Computed values

compound & case & method & remark & grafting energy per molecule from the vapour onto the ungrafted surface (favourable when negative) [eV] & WF of the uncoated surface [eV] \\
\hline
bare Cu(111) & ordered monolayer of the amine C10H6F17N (R-NH2 → RNH2*, R = 1H,1H,2H,2H-perfluorodecyl), 3.04 molecules per nm², 1 per cell & r2SCAN+rVV10 on rev-vdW-DF2 geometries & not checked against measurements & -1.74 & 4.94 \\